First-principles data

HSE run on monoclinic rubidium sodium copper oxide RbNaCu2O4 (P2_1/m) finished: calculated minimum direct band gap = 3.07 eV
HSE run on La2AlO3N (P4/nmm) finished: calculated minimum direct band gap = 2.79 eV
HSE run on monoclinic thallium mercury oxide Tl4Hg3O4 (P2/m) finished: calculated minimum direct band gap = 1.64 eV
HSE run on elpasolite Rb2KScF6 (Fm-3m) finished: calculated minimum direct band gap = 8.67 eV
GGA-PBE run on defect chalcopyrite CdAl2Te4 finished: calculated minimum direct band gap = 1.64 eV
GGA-PBE run on monoclinic LuAlB2O6 (C2/c) finished: calculated minimum direct band gap = 6.19 eV
HSE run on cubic RbAu (rubidium auride) (Fm-3m) finished: calculated minimum direct band gap = 2.64 eV
HSE run on ZnGaZrN3 (R3m) finished: calculated minimum direct band gap = 3.40 eV
r²SCAN run on NaSi (C2/c), no spin finished: calculated minimum direct band gap = 1.60 eV
HSE run on InAlF6 (Imma) finished: calculated minimum direct band gap = 7.72 eV
HSE run on rhombohedral PbTh(BO3)2 (R-3) finished: calculated minimum direct band gap = 5.45 eV
HSE run on trigonal LiPF6 (lithium hexafluorophosphate) (P-31c) finished: calculated minimum direct band gap = 10.82 eV
r²SCAN run on BaFeO(BO3) (P-6) finished: calculated minimum direct band gap = 1.69 eV
GGA-PBE run on rhombohedral B7O9F3 (R3) finished: calculated minimum direct band gap = 6.46 eV
HSE run on hexagonal BaCl2 (barium chloride) (P-62m) finished: calculated minimum direct band gap = 5.84 eV
r²SCAN run on orthorhombic potassium manganese iron sulfide KMnFeS3 (C222_1) finished: calculated minimum direct band gap = 0.89 eV
HSE run on CaIn2As2 (P63/mmc) finished: calculated minimum direct band gap = 0.56 eV
r2SCAN+rVV10 run on orthorhombic EuCO3 (europium(II) carbonate) (Pmmn) finished: calculated minimum direct band gap = 1.20 eV
r2SCAN+U run on KTi2F7 (P2/m) finished: calculated minimum direct band gap = 1.89 eV
r2SCAN+U run on triclinic manganese fluoride Mn4F11 (P1) finished: calculated minimum direct band gap = 0.39 eV
r2SCAN+U run on Mg2CoMn3O6 (C2/m) finished: calculated minimum direct band gap = 2.61 eV
r²SCAN run on orthorhombic lithium gallium aluminum oxide Li2GaAlO4 (C222_1) finished: calculated minimum direct band gap = 4.69 eV
HSEsol run on orthorhombic potassium aluminum sulfide KAlS2 (Cmc2_1) finished: calculated minimum direct band gap = 3.40 eV, calculated density = 2.20 g/cm3
r²SCAN run on rhombohedral barium thulium oxide Ba3Tm2O6 (R3) (remark: 4f levels left out) finished: calculated minimum direct band gap = 3.12 eV
HSE run on tetragonal sodium calcium tin sulfide Na2CaSnS4 (I-42m) finished: calculated minimum direct band gap = 3.55 eV
HSE run on trigonal Cs2AgAsI6 (P-3m1) finished: calculated minimum direct band gap = 2.31 eV
GGA-PBE run on orthorhombic Sn2Se3 (tin sesquiselenide) (Pnma) finished: calculated minimum direct band gap = 0.49 eV
HSEsol run on trigonal CsSb (cesium monoantimonide) (P3_121) finished: calculated minimum direct band gap = 1.63 eV, calculated density = 4.37 g/cm3, energy above the convex hull of competing phases = 54 meV atom⁻¹ [measured: CsSb (P212121): band gap 0.8 eV, density 4.58 g/cm³ (X-ray)]
HSE run on rhombohedral Tl2Hf(BO3)2 (R-3m) finished: calculated minimum direct band gap = 4.54 eV, calculated density = 6.88 g/cm3, energy above the convex hull of competing phases = 3 meV atom⁻¹
r2SCAN+U run on cubic RbFeO2 (rubidium ferrite) (Fd-3m) finished: calculated minimum direct band gap = 3.69 eV
HSE run on monoclinic Na2AgSbBr6 (C2/m) finished: calculated minimum direct band gap = 3.40 eV
HSE run on MgZn2N2 (P-3m1) finished: calculated minimum direct band gap = 1.45 eV